compound	space group	system	method	lowest Γ-point phonon frequency excluding acoustic modes (imaginary reported as negative) [cm⁻¹]
TeSe3	P4/mmm, No. 123	uniaxially strained by -0.8% along [001]	PET-OMAD-S (machine-learned potential)	66.18
C15 CaAl2	-	under 1 GPa	DFT-PBEsol	186.5